At the r2SCAN level, CaLa2Pd4Ga2 [C2/m] shows a ħω_p (intraband, unscreened) of 3.52 eV, a lowest principal unscreened plasma frequency of 2.63 eV, a lowest bulk plasmon energy of 11.11 eV, a LSPR quality factor −ε′/ε″ (λ = 633 nm) of 0.41, a solar absorptivity of the opaque material of 40 % and a light transmittance τ_v of a 10 nm layer of 37 %.

According to r2SCAN+rVV10 shifted to the HSE06 gap, TlHIBr [R3m, no. 160] has an ordinary index n_o at 589 nm (E ⊥ c) of 1.91 and a refractive index for 589 nm light polarised parallel to the c-axis of 2.15.

According to r2SCAN, monoclinic ZnWO4 has a K/G of 2.90, a longitudinal sound velocity of 5.44 km s⁻¹, a transverse elastic wave velocity v_t of 2.64 km s⁻¹, a mean acoustic wave velocity of 2.97 km s⁻¹, a Θ_D of 398 K and a κ_ph,min of 1.2 W/(m K).

At the r2SCAN+U level, NaCeSn2Cl8 [P-1] shows an average volume per atom of 30.4 A^3/atom.

According to r2SCAN+rVV10 shifted to the HSE06 gap, Fr2CaBr4 [I4/mmm, no. 139] has a lowest photon energy with direct absorption coefficient α_dir ≥ 1 μm⁻¹ of 5.43 eV, a calculated offset of the absorption onset above the band gap of 0.10 eV, a lowest photon energy with direct absorption coefficient α_dir ≥ 10 μm⁻¹ of 6.34 eV, a direct contribution to the absorption coefficient at 589 nm of 0.00 per μm and a η_max of an ideal 0.5 μm thick solar cell (direct transitions only) of 0.0 %.

At the r2SCAN+U+rVV10 level, C3H7MnNO7 [P212121] shows a mean Bader basin volume V_Bader of N of 12.2 Å^3, a mean Bader basin volume V_Bader of H of 4.1 Å^3, a mean Bader basin volume V_Bader of Mn of 10.1 Å^3, a mean Bader basin volume V_Bader of C of 6.4 Å^3 and a mean Bader basin volume V_Bader of O of 16.5 Å^3.

According to r2SCAN+rVV10 shifted to the HSE06 gap, Y2Te3 [R-3m] has a calculated offset of the absorption onset above the band gap of 0.77 eV, a lowest photon energy with direct absorption coefficient α_dir ≥ 10 μm⁻¹ of 2.43 eV, a direct contribution to the absorption coefficient at 589 nm of 0.00 per μm and a η_max of an ideal 0.5 μm thick solar cell (direct transitions only) of 10.0 %.

At the r2SCAN+rVV10 level, La3Sb2As [Immm, no. 71] shows a R(450 nm) of 37 %, a R(550 nm) of 35 %, a R(633 nm) of 35 % and a R(650 nm) of 35 %.